Compound & Symmetry & Case & Functional & Remark & Result \\
\hline
Zr$_3$Sc$_2$N$_4$ & #164 & Bi on the Sc site, on 1 of 8 sublattice sites & LDA & - & density of electronic states g(E) within roughly 0.4 eV on either side of the Fermi level 0.386 states/eV per atom \\
Sr3Rh2Zn & R-3c & neutral Sr interstitial, 24-atom cell, from the pure elements & r2SCAN & - & energy of formation 1.63 eV \\
Co$_4$Fe$_5$ & #139 & - & r2SCAN & - & aggregate shear-wave velocity V$_S$ 3.606 km/s; Debye temperature derived from elastic moduli 530.5 K \\
scheelite NbYO$_4$ & - & (1 0 1) surface plane, 9.3-Å-thick slab & PBEsol & - & E$_{vac}$ − E$_{VBM}$ 5.49 eV \\
6H-RuBaO$_3$ & - & La on the Ba site (site 1 of 2), on 1 of 6 sublattice sites & LDA & doubtful: it includes the strain energy of another functional's geometry & ΔE$_{sub}$ -1.30 eV \\
Pt$_3$SeS$_3$Te$_2$ & #156 & neutral Li interstitial defect, 36-atom supercell, elemental reference states & PET-MAD-S 1.6 (machine-learned potential) & doubtful: it includes the strain energy of another functional's geometry & energy of formation -0.87 eV \\
PdCo & #166 & (0001) surface plane, 8.4-Å-thick slab & PBEsol & - & density of electronic states g(E) within roughly 0.2 eV on either side of the Fermi level 1.073 states/eV per atom; spin polarisation of the electronic states near the Fermi level -59.27 %; highest spin magnetic moment among all atomic sites 1.883 μB \\
YCo2P2 & P4/nmm & Ru substituting for Co (4-fold site), 1 in 16 & BEEF-vdW & doubtful & total spin moment per cell 1.963 μB \\